{"compound": "missing oxygen atom in amorphous In-Ga-Zn oxide with In, Ga and Zn in the atomic ratio 5:1:3", "system": "averaged over sites", "method": "DD-PBE0 + transition-state theory with r²SCAN prefactors", "remark": "a learned potential made the glass; not checked against measurements", "log10 of the vacancy hop rate (s⁻¹), lowest-barrier hop, charge state +2, 100 °C": 3.6, "log10 of the vacancy hop rate (s⁻¹), lowest-barrier hop, charge state +2, 250 °C": 6.2, "log10 of the vacancy hop rate (s⁻¹), lowest-barrier hop, charge state +2, 400 °C": 7.7}
{"compound": "O vacancy occupied by two H in amorphous In-Ga-Zn oxide with In:Ga:Zn = 2:1:3", "system": "averaged over sites", "method": "HSE06 + transition-state theory with r²SCAN prefactors", "remark": "a learned potential made the glass; not checked against measurements; a larger cell would probably lower r2SCAN's barrier at some sites", "log10 hop frequency per second over the lowest barrier taking two H bonded to metals to one H bonded to a metal plus a hydroxyl, charge 0, 100 °C": -0.7, "log10 hop frequency per second over the lowest barrier taking two H bonded to metals to one H bonded to a metal plus a hydroxyl, charge 0, 250 °C": 3.2, "log10 hop frequency per second over the lowest barrier taking two H bonded to metals to one H bonded to a metal plus a hydroxyl, charge 0, 400 °C": 5.4}
{"compound": "interstitial H₂ molecule in 1:2:1 amorphous In-Ga-Zn oxide (ratio In:Ga:Zn)", "system": "averaged over void-adjacent sites", "method": "HSE06 + transition-state theory with r²SCAN prefactors", "remark": "a learned potential made the glass; not checked against measurements", "log10 of the hop frequency (s⁻¹) of H₂ over its lowest migration barrier at 100 °C, q = 0": -0.9, "log10 of the hop frequency (s⁻¹) of H₂ over its lowest migration barrier at 250 °C, q = 0": 2.9, "log10 of the hop frequency (s⁻¹) of H₂ over its lowest migration barrier at 400 °C, q = 0": 5.0}
{"compound": "missing oxygen atom in amorphous In-Ga-Zn oxide with In, Ga and Zn in the atomic ratio 2:3:1", "system": "averaged over sites", "method": "r²SCAN + transition-state theory", "remark": "a learned potential made the glass; not checked against measurements", "log10 of the vacancy hop rate (s⁻¹), lowest-barrier hop, charge state +2, 100 °C": 4.2, "log10 of the vacancy hop rate (s⁻¹), lowest-barrier hop, charge state +2, 250 °C": 6.7, "log10 of the vacancy hop rate (s⁻¹), lowest-barrier hop, charge state +2, 400 °C": 8.0}
{"compound": "O vacancy occupied by two H in amorphous In-Ga-Zn oxide with In:Ga:Zn = 1:1:2", "system": "averaged over sites", "method": "DD-PBE0 + transition-state theory with r²SCAN prefactors", "remark": "a learned potential made the glass; not checked against measurements; in r2SCAN it would probably ionise first at some sites", "log10 of the hop rate (s⁻¹) for the lowest-barrier H jump between metal atoms, charge state 0, 100 °C": 1.0, "log10 of the hop rate (s⁻¹) for the lowest-barrier H jump between metal atoms, charge state 0, 250 °C": 4.5, "log10 of the hop rate (s⁻¹) for the lowest-barrier H jump between metal atoms, charge state 0, 400 °C": 6.5}
{"compound": "substitutional hydrogen on an oxygen site, H_O, in amorphous indium tin zinc oxide (In:Sn:Zn = 3:1:2)", "system": "averaged over sites", "method": "HSE06 + transition-state theory with r²SCAN prefactors", "remark": "a learned potential made the glass; not checked against measurements; in r2SCAN it would probably ionise first at some sites", "log10 of the hop rate (s⁻¹) for the lowest-barrier jump of metal-bound H to form a hydroxyl, charge state +1, 100 °C": -1.1, "log10 of the hop rate (s⁻¹) for the lowest-barrier jump of metal-bound H to form a hydroxyl, charge state +1, 250 °C": 3.0, "log10 of the hop rate (s⁻¹) for the lowest-barrier jump of metal-bound H to form a hydroxyl, charge state +1, 400 °C": 5.3}
{"compound": "molecule of H₂ occupying an interstice in an amorphous oxide of In and Zn in the atomic ratio 1:2", "system": "averaged over void-adjacent sites", "method": "HSE06 + transition-state theory with r²SCAN prefactors", "remark": "a learned potential made the glass; not checked against measurements", "decimal logarithm of the per-second rate of the lowest-barrier step from H₂ to a metal-bonded H plus a hydroxyl group at 100 °C, charge 0": 7.2, "decimal logarithm of the per-second rate of the lowest-barrier step from H₂ to a metal-bonded H plus a hydroxyl group at 250 °C, charge 0": 8.6, "decimal logarithm of the per-second rate of the lowest-barrier step from H₂ to a metal-bonded H plus a hydroxyl group at 400 °C, charge 0": 9.3}
{"compound": "H interstitial in amorphous In-Ga-Zn-O (In:Ga:Zn = 5:1:6)", "system": "averaged over sites", "method": "HISS + transition-state theory with r²SCAN prefactors", "remark": "a learned potential made the glass; not checked against measurements; only 8 of 28 sites gave a value; in r2SCAN it would probably ionise first at some sites; a larger cell would probably lower r2SCAN's barrier at most sites", "log10 of the hop rate (s⁻¹) for the lowest-barrier jump of metal-bound H to form a hydroxyl, charge state -1, 100 °C": -4.5, "log10 of the hop rate (s⁻¹) for the lowest-barrier jump of metal-bound H to form a hydroxyl, charge state -1, 250 °C": 0.6, "log10 of the hop rate (s⁻¹) for the lowest-barrier jump of metal-bound H to form a hydroxyl, charge state -1, 400 °C": 3.4}
{"compound": "two H trapped at one O vacancy in amorphous Ga–Zn–O with an Ga:Zn cation ratio of 5:1", "system": "averaged over sites", "method": "r²SCAN + transition-state theory", "remark": "a learned potential made the glass; not checked against measurements", "decimal logarithm of the per-second rate of the lowest-barrier step from two metal-bonded H to H₂ at 100 °C, charge 0": -5.1, "decimal logarithm of the per-second rate of the lowest-barrier step from two metal-bonded H to H₂ at 250 °C, charge 0": 0.1, "decimal logarithm of the per-second rate of the lowest-barrier step from two metal-bonded H to H₂ at 400 °C, charge 0": 3.0}
{"compound": "an O vacancy holding one H in amorphous In-Ga-Zn oxide (In:Ga:Zn = 1:4:1)", "system": "mean over sites", "method": "HSE06 (relaxed in HSE06) + transition-state theory with r²SCAN prefactors", "remark": "a learned potential made the glass; not checked against measurements", "log10 of the hop rate (s⁻¹) for the lowest-barrier H jump between metal atoms, charge state +1, 100 °C": -13.5, "log10 of the hop rate (s⁻¹) for the lowest-barrier H jump between metal atoms, charge state +1, 250 °C": -5.8, "log10 of the hop rate (s⁻¹) for the lowest-barrier H jump between metal atoms, charge state +1, 400 °C": -1.5}
{"compound": "interstitial H in amorphous Ga-Zn oxide (Ga:Zn = 1:5)", "system": "mean over sites", "method": "HSE06 (relaxed in HSE06) + transition-state theory with r²SCAN prefactors", "remark": "a learned potential made the glass; not checked against measurements", "log₁₀ Γ (Γ in s⁻¹), minimum-barrier O-to-O proton hop, charge +1, T = 100 °C": 3.6, "log₁₀ Γ (Γ in s⁻¹), minimum-barrier O-to-O proton hop, charge +1, T = 250 °C": 6.2, "log₁₀ Γ (Γ in s⁻¹), minimum-barrier O-to-O proton hop, charge +1, T = 400 °C": 7.8}
{"compound": "single hydrogen atom at an oxygen vacancy site in a-In₂O₃", "system": "averaged over sites", "method": "r²SCAN + transition-state theory", "remark": "a learned potential made the glass; not checked against measurements; in r2SCAN it would probably ionise first at most sites", "log10 of the hop rate (s⁻¹) for the lowest-barrier H jump between metal atoms, charge state +1, 100 °C": -10.1, "log10 of the hop rate (s⁻¹) for the lowest-barrier H jump between metal atoms, charge state +1, 250 °C": -3.4, "log10 of the hop rate (s⁻¹) for the lowest-barrier H jump between metal atoms, charge state +1, 400 °C": 0.3}
{"compound": "V_O+H complex in a-InGaO with In:Ga = 3:1", "system": "averaged over sites", "method": "DD-PBE0 + transition-state theory with r²SCAN prefactors", "remark": "a learned potential made the glass; not checked against measurements; in r2SCAN it would probably ionise first at some sites", "log10 of the hop rate (s⁻¹) for the lowest-barrier jump of metal-bound H to form a hydroxyl, charge state +1, 100 °C": -2.0, "log10 of the hop rate (s⁻¹) for the lowest-barrier jump of metal-bound H to form a hydroxyl, charge state +1, 250 °C": 2.3, "log10 of the hop rate (s⁻¹) for the lowest-barrier jump of metal-bound H to form a hydroxyl, charge state +1, 400 °C": 4.8}
{"compound": "interstitial H₂ molecule in 10:1:1 amorphous In-Ga-Zn oxide (ratio In:Ga:Zn)", "system": "averaged over void-adjacent sites", "method": "r²SCAN + transition-state theory", "remark": "a learned potential made the glass; not checked against measurements", "log10 of the hop frequency (s⁻¹) of H₂ over its lowest migration barrier at 100 °C, q = 0": -2.7, "log10 of the hop frequency (s⁻¹) of H₂ over its lowest migration barrier at 250 °C, q = 0": 1.6, "log10 of the hop frequency (s⁻¹) of H₂ over its lowest migration barrier at 400 °C, q = 0": 4.0}
{"compound": "two H trapped at one O vacancy in amorphous Ga–Zn–O with an Ga:Zn cation ratio of 1:2", "system": "averaged over sites", "method": "HISS + transition-state theory with r²SCAN prefactors", "remark": "a learned potential made the glass; not checked against measurements", "log10 hop frequency per second over the lowest barrier taking two H bonded to metals to one H bonded to a metal plus a hydroxyl, charge 0, 100 °C": -9.3, "log10 hop frequency per second over the lowest barrier taking two H bonded to metals to one H bonded to a metal plus a hydroxyl, charge 0, 250 °C": -2.9, "log10 hop frequency per second over the lowest barrier taking two H bonded to metals to one H bonded to a metal plus a hydroxyl, charge 0, 400 °C": 0.6}
{"compound": "interstitial H in amorphous In-Ga-Zn oxide (In:Ga:Zn = 3:1:2)", "system": "mean over sites", "method": "HISS + transition-state theory with r²SCAN prefactors", "remark": "a learned potential made the glass; not checked against measurements; in r2SCAN it would probably ionise first at some sites", "log10 of the hop rate (s⁻¹) for the lowest-barrier H jump between metal atoms, charge state -1, 100 °C": 1.0, "log10 of the hop rate (s⁻¹) for the lowest-barrier H jump between metal atoms, charge state -1, 250 °C": 4.5, "log10 of the hop rate (s⁻¹) for the lowest-barrier H jump between metal atoms, charge state -1, 400 °C": 6.4}
{"compound": "O vacancy occupied by two H in amorphous In-Ga-Zn oxide with In:Ga:Zn = 1:3:2", "system": "averaged over sites", "method": "r²SCAN + transition-state theory", "remark": "a learned potential made the glass; not checked against measurements", "decimal logarithm of the per-second rate of the lowest-barrier step from two metal-bonded H to H₂ at 100 °C, charge 0": -3.1, "decimal logarithm of the per-second rate of the lowest-barrier step from two metal-bonded H to H₂ at 250 °C, charge 0": 1.7, "decimal logarithm of the per-second rate of the lowest-barrier step from two metal-bonded H to H₂ at 400 °C, charge 0": 4.4}
{"compound": "interstitial hydrogen in low-density amorphous InGaZnO₄ (4.75 g/cm³)", "system": "averaged over sites", "method": "HSE06 + transition-state theory with r²SCAN prefactors", "remark": "a learned potential made the glass; not checked against measurements; in r2SCAN it would probably ionise first at some sites", "log10 of the hop rate (s⁻¹) for the lowest-barrier H jump between metal atoms, charge state -1, 100 °C": 3.6, "log10 of the hop rate (s⁻¹) for the lowest-barrier H jump between metal atoms, charge state -1, 250 °C": 6.3, "log10 of the hop rate (s⁻¹) for the lowest-barrier H jump between metal atoms, charge state -1, 400 °C": 7.8}
{"compound": "missing oxygen atom in amorphous In-Ga-Zn oxide with In, Ga and Zn in the atomic ratio 3:2:1", "system": "averaged over sites", "method": "r²SCAN + transition-state theory", "remark": "a learned potential made the glass; not checked against measurements", "log10 of the vacancy hop rate (s⁻¹), lowest-barrier hop, charge state +2, 100 °C": 4.7, "log10 of the vacancy hop rate (s⁻¹), lowest-barrier hop, charge state +2, 250 °C": 7.0, "log10 of the vacancy hop rate (s⁻¹), lowest-barrier hop, charge state +2, 400 °C": 8.3}
{"compound": "V_O+H complex in a-InGaO with In:Ga = 2:1", "system": "averaged over sites", "method": "HSE06 (relaxed in HSE06) + transition-state theory with r²SCAN prefactors", "remark": "a learned potential made the glass; not checked against measurements; in r2SCAN it would probably ionise first at some sites", "log10 of the hop rate (s⁻¹) for the lowest-barrier H jump between metal atoms, charge state +1, 100 °C": -9.9, "log10 of the hop rate (s⁻¹) for the lowest-barrier H jump between metal atoms, charge state +1, 250 °C": -3.2, "log10 of the hop rate (s⁻¹) for the lowest-barrier H jump between metal atoms, charge state +1, 400 °C": 0.5}
{"compound": "interstitial H₂ molecule in 2:1:1 amorphous In-Ga-Zn oxide (ratio In:Ga:Zn)", "system": "averaged over void-adjacent sites", "method": "HSE06 (relaxed in HSE06) + transition-state theory with r²SCAN prefactors", "remark": "a learned potential made the glass; not checked against measurements", "decimal logarithm of the per-second rate of the lowest-barrier step from H₂ to a metal-bonded H plus a hydroxyl group at 100 °C, charge 0": 5.9, "decimal logarithm of the per-second rate of the lowest-barrier step from H₂ to a metal-bonded H plus a hydroxyl group at 250 °C, charge 0": 7.6, "decimal logarithm of the per-second rate of the lowest-barrier step from H₂ to a metal-bonded H plus a hydroxyl group at 400 °C, charge 0": 8.6}
{"compound": "interstitial H in amorphous In-Ga-Zn oxide (In:Ga:Zn = 3:1:1)", "system": "mean over sites", "method": "r²SCAN + transition-state theory", "remark": "a learned potential made the glass; not checked against measurements", "log₁₀ Γ (Γ in s⁻¹), minimum-barrier O-to-O proton hop, charge +1, T = 100 °C": 6.1, "log₁₀ Γ (Γ in s⁻¹), minimum-barrier O-to-O proton hop, charge +1, T = 250 °C": 8.0, "log₁₀ Γ (Γ in s⁻¹), minimum-barrier O-to-O proton hop, charge +1, T = 400 °C": 9.1}